DFT results

| Formula | Space group | Case | Theory | Remark | Concentration of defects at which the phonon thermal conductivity at 300 K falls by 10% [cm^-3] | Concentration of defects at which the phonon thermal conductivity at 300 K falls by 50% [cm^-3] |
|---|---|---|---|---|---|---|
| wurtzite AlN | P63mc | C on Al's site, neutral, 1 unpaired electron, C relaxed off the site, averaged over directions | HSE06 (partly with r2SCAN force constants) + T-matrix and Boltzmann transport | the same calculation in r2SCAN missed its lab check; leaves out scattering by the defect's spin or reorientation | 1.1e+19 | 1.5e+20 |